| crystal | system | functional | remark | surface density of contacts between the film's Al and the electrode's Hf [per nm²] | min. contact length (film Al to electrode Hf) [angstrom] | average contact length d_avg from aluminum in the film to hafnium in the electrode [angstrom] | surface density of contacts between the film's Sc and the electrode's Hf [per nm²] | min. contact length (film Sc to electrode Hf) [angstrom] | average contact length d_avg from scandium in the film to hafnium in the electrode [angstrom] |
|---|---|---|---|---|---|---|---|---|---|
| hexagonal wurtzite Al0.67Sc0.33N(0001) slab between the N-terminated (111) surfaces of two HfN electrodes shorted together | 8 cation planes thick, ordered alloy with zigzag chains of the rarer cation, rock-salt HfN strained to fit the film, abrupt single-domain model, at the interface that the polarization points toward | r2SCAN+rVV10 | not checked against measurements; an electrode reconstructed | 21.7 | 3.37 | 3.42 | 10.9 | 3.54 | 3.58 |